First-principles data

| Formula | Case | Functional | Remark | Maximum of the proposed path's energy profile (separately adsorbed products set to zero) [eV] |
|---|---|---|---|---|
| surface reaction Si2H6* → SiH3SiH2* + H* over NiSi(111) (Ni/Si termination) at an iPr-amd coverage of 1.3 per nm² | 1.54 nm² cell, iPr-amd: N,N'-diisopropylacetamidinate | optB88-vdW//rev-vdW-DF2 | the same calculation in rev-vdW-DF2 missed its lab check on clean surfaces' barriers; the layer rearranges into a higher form than its reference, and a lower one may exist; the barrier may be far too high, as the top wasn't joined to the reactant; no saddle, as the path falls straight to the products | 1.74 |